hybrid DFT (HSE06) gives Zr2Ni2Cu (space group C2/c) an electronic density of states near the Fermi level (within about 0.2 eV) of 0.489 states/eV per atom.
DFT (PBEsol) gives Mg7S5SeTe (space group R3m, no. 160) (remark: doubtful: the gap is so narrow that the bands may be crossed or inverted) a calculated direct gap Eg,dir of 0.858 eV.
DFT (r2SCAN) gives Pt7In3 (space group C2/m) (+0.8% uniaxial strain along [010]) a lattice parameter a of 14.52 Å, a lattice parameter b of 4.114 Å, a lattice constant c of 5.709 Å, a ρ of 17.12 g/cc, an average nearest-neighbor distance of 2.795 Å and a shortest bond length from In to its first coordination sphere of 2.752 Å.
rev-vdW-DF2 predicts that Lu3ScGe4 (space group Cm, no. 8) ((010)-plane biaxial strain: -2%) (remark: doubtful: the average over energy may be far from the value at the Fermi level itself, and can even change the other way) has an electronic density of states near the Fermi level (within about 0.2 eV) of 0.473 states/eV per atom.